Computed values

Within r²SCAN, an In atom (bonded to 5 O; to 6 O without the defect; 2.38 Å from the defect) at an O vacancy (charge 0; the missing O was bonded to 1 In, 1 Ga and 2 Zn; nearest metals Ga at 1.7 Å, Zn at 1.8 Å, Zn at 2.3 Å, In at 2.4 Å and Zn at 3.2 Å) in InGaZnO₄ with an amorphous structure (remark: not checked against measurements; a learned potential made the glass; with the core hole its sign may differ) is found to have an initial-state In 1s core-level shift (CLS) from the mean In binding energy in the defect-free film of -0.10 eV and an initial-state In 1s core-level binding energy shift relative to the same atom in the defect-free structure of -0.04 eV.